Computed values

GdCoB2 (Cc, #9) by PBEsol => mean shortest distance from B to any other atom 1.675 angstrom
LaCoB2 (Cc, #9) by r2SCAN => mean shortest distance from B to any other atom 1.658 angstrom